According to PBEsol, CaPd2Zn2 (I4/mmm) has a lowest zone-centre optic mode frequency (negative when imaginary) of 75.94 cm-1.
According to PET-OMat-S (machine-learned potential), InAg6Sb (P-6m2) (remark: without LO-TO splitting) has a top zone-centre optical mode of 142 cm-1.
At the MS-B86bl level, Ca4P2HI (R-3m) shows an atomic volume of 27.0 A^3/atom.
According to LDA, MgGe2 (R-3m) (with the lattice vectors of MgSi2) has a mean density of states in a window of roughly ±0.2 eV centred on EF of 0.311 states/eV per atom and a mean Fermi velocity ⟨vF⟩ of 7.721 10⁵ m/s.
At the r2SCAN level, NiRuMo2 (P4/mmm) shows a basal-plane ρe-ph at 300 K of 13.66 micro-ohm cm, a c-axis resistivity due to electron-phonon scattering at 300 K of 12.35 micro-ohm cm, a λep of 0.546 and an electronic mean free path at T = 300 K of 6.981 nm.
According to PET-OMAD-S (machine-learned potential), Ta2W5Nb (I4/mmm) has a B0 of 247 GPa.
At the SevenNet-0 (machine-learned potential) level, HfZnO3 (R-3) shows an atomic volume of 11.9 A^3/atom.
When FeS (P-62c) is measured, the band gap is 0.1 eV (p-type). At the PBEsol+DMFT level, FeS (P4/nmm) (under uniaxial strain of +1% in the [100] direction) shows a calculated electronic band gap of 0.00 eV.
At the PBEsol+DMFT level, ScNi (Cmcm) shows a max. long-lived d moment (PM state) of 0.038 μB, a max. d-shell μ_inst of 0.986 μB and a quasiparticle mass enhancement of 1.083.
At the HSE12s level, ordered Ba0.5Ca0.5MgAu2Sn (C222) shows an atomic volume of 24.6 A^3/atom.
According to PBEsol+D3, GaCuSTe (I212121) has a directionally averaged hole effective mass (harmonic mean) of 0.167 m_0.
At the SCAN level, YGe2TaO8 (I-4m2) shows a directionally averaged hole effective mass (harmonic mean) of 2.652 m_0.
According to HSE06, AlTi2Mo (Fm-3m) has a calculated electronic band gap of 0.00 eV.
According to PET-OMAD-S (machine-learned potential), ordered CaMgSi1.5Ge1.5 (Pm) has an atomic volume of 22.8 A^3/atom.
At the rVV10 level, C4F12P2 (P-1) shows an atomic volume of 13.3 A^3/atom.
According to LDA, GaPd3 (Pm-3m) has a mean density of states in a window of roughly ±0.2 eV centred on EF of 0.874 states/eV per atom and a mean Fermi velocity ⟨vF⟩ of 3.346 10⁵ m/s.
According to PBEsol, K2TeCl4I2 (I4/m) has a B0 of 9 GPa.
According to HSE06, CuBaSiGe2 (I4mm) has a mean density of states in a window of roughly ±0.2 eV centred on EF of 0.155 states/eV per atom.
According to TM, Ru3Ni2 (R-3m) has a mean density of states in a window of roughly ±0.2 eV centred on EF of 1.452 states/eV per atom.
At the PBEsol level, RhAl3 (P4/nmm) (remark: without LO-TO splitting) shows a top zone-centre optical mode of 360 cm-1.
According to PET-OMAD-S (machine-learned potential), In2YBa (P4/mmm) has an E_f of -0.48 eV atom⁻¹.
At the r2SCAN+rVV10 level, CdSb2 (Pna21) (remark: doubtful: it includes the strain energy of another functional's geometry) shows an E_f of -0.01 eV atom⁻¹.
At the HISS level, MoHfGe (Pnma) (-1% biaxial strain parallel to (010)) shows a calculated electronic band gap of 0.00 eV.
According to N12, GaRhF6 (R-3) has a conduction-band effective mass of 2.97 m_0.
At the r2SCAN+rVV10 level, NiC2N2SeS (Cm) shows an atomic volume of 16.5 A^3/atom.
At the HSE06 level, In7NP6 (I-4m2) shows an E_f of -0.21 eV atom⁻¹.
According to HSE06, Ag3SO4F (P-43m) (pressure: 4 GPa) has a cell length a of 4.961 Å, a mass density of 5.967 g cm⁻³, a mean NN distance of 1.913 Å, a shortest O–X distance (X in the first shell) of 1.474 Å, a longest O bond length in the first coordination shell of 1.474 Å and a change in cell volume of -5.566 %.
According to PBEsol, Li2PbGeS4 (I-42m) (+2.4% uniaxial strain along [001]) has a ΔE vs. the undeformed cell of 1.213 meV atom⁻¹ and a uniaxial stress σ (positive in tension) of 0.765 GPa.
At the HSE06 level, AlInGaBAs4 (Pm) shows an average distance between In and its 4 nearest neighbours of 2.583 Å and an average distance between Al and its 4 nearest neighbours of 2.443 Å.
At the WC level, Al2ZnPtBa (I4mm) shows a mean density of states in a window of roughly ±0.2 eV centred on EF of 0.670 states/eV per atom.
At the PBEsol level, SnIn2STe2 (P3m1) shows an E_f of -0.31 eV atom⁻¹.
According to r2SCAN+SOC, Ta3MgB8 (P6/mmm) has an atomic volume of 9.2 A^3/atom.